Calculated properties

Ca4PuH10 in R-3m by r2SCAN -> reflectivity (450 nm) 11 %, reflectivity (550 nm) 11 %, reflectivity (633 nm) 12 %, reflectivity (650 nm) 14 %
hexagonal C2GaZr3 in P6_3/mmc, No. 194 by r2SCAN -> reflectivity (450 nm) 44 %, reflectivity (550 nm) 49 %, reflectivity (633 nm) 48 %, reflectivity (650 nm) 48 %
orthorhombic Be7Rh5 in Immm, No. 71 by r2SCAN -> reflectivity (450 nm) 51 %, reflectivity (550 nm) 52 %, reflectivity (633 nm) 51 %, reflectivity (650 nm) 51 %
monoclinic AsBa2Pd6Zn in C2/m, No. 12 by r2SCAN -> reflectivity (450 nm) 52 %, reflectivity (550 nm) 50 %, reflectivity (633 nm) 48 %, reflectivity (650 nm) 48 %
orthorhombic As2CaRh in Pnma, No. 62 by r2SCAN -> reflectivity (450 nm) 45 %, reflectivity (550 nm) 48 %, reflectivity (633 nm) 44 %, reflectivity (650 nm) 43 %
tetragonal CoFe4 in I4/mmm, No. 139 by r2SCAN -> reflectivity (450 nm) 50 %, reflectivity (550 nm) 52 %, reflectivity (633 nm) 55 %, reflectivity (650 nm) 56 %
tetragonal AlRh6V in P4/mmm, No. 123 by r2SCAN -> reflectivity (450 nm) 74 %, reflectivity (550 nm) 75 %, reflectivity (633 nm) 74 %, reflectivity (650 nm) 75 %
TaNbGaC in P63mc by r2SCAN -> reflectivity (450 nm) 48 %, reflectivity (550 nm) 46 %, reflectivity (633 nm) 47 %, reflectivity (650 nm) 47 %